sinoite (disilicon dinitride oxide), Fe dopant on a Si site, charge 0, spin 2, about C1 symmetry, nucleus: Si with 1 O at 1.61 Å and 3 N at 1.72 to 1.73 Å, 3.01 Å from the atom with the most spin; r2SCAN on HSE06 geometries; integrated spin magnetization in the atom's Voronoi volume 0.016 electrons